At the r²SCAN+U level, ErFeO3 orthoferrite shows a bulk modulus B0 of 199 GPa.
According to DFT-r2SCAN, Sc5AgIn6 [Immm] has a bulk modulus B0 of 71 GPa.
At the r²SCAN+rVV10 level, La6AlSe5 [C2/m] shows a bulk modulus B0 of 67 GPa.
At the r²SCAN+rVV10 level, CaY2Se4 [Imma] shows a bulk modulus B0 of 48 GPa.